First-principles data

Task: estimate the DFT (r2SCAN) result for cubic caesium lithium molybdate.
Answer: formation energy per atom -2.32 eV atom⁻¹

Q: What does r2SCAN+rVV10 give for the (11-23) surface plane of hexagonal Si2S in P6_3/mmc (remark: perhaps lowered by a distortion)?
A: The surface energy σ is 0.49 J m-2.

Q: What does r2SCAN+U give for monoclinic Y4Cu2O7 in C2/m?
A: The V/N is 15.2 Å³/atom.

Task: estimate the hybrid DFT (HSE06) result for rhombohedral BiAlO3 in R3c.
Answer: calculated smallest direct gap 4.14 eV

Task: estimate the DFT-PBEsol result for hexagonal Nb4V3 in P6/mmm.
Answer: V/N 15.8 Å³/atom

Q: What does DFT (r2SCAN) give for rhombohedral Pt6SbAsTe2 in R3m?
A: The formation energy per atom is -0.30 eV atom⁻¹.

Task: estimate the DFT (r2SCAN) result for monoclinic tetraboron carbide (B4C) in Cm.
Answer: largest principal value of the r2SCAN BTE lattice thermal conductivity tensor at 300 K 167.76 W/mK and r2SCAN isotope effect P = (κ_pure − κ_nat)/κ_nat on the lattice thermal conductivity at 300 K 13.8 %

Q: What does hybrid DFT (HSE06) give for trigonal Au2GaAlO4 in P-3m1?
A: The calculated energy gap is 1.35 eV.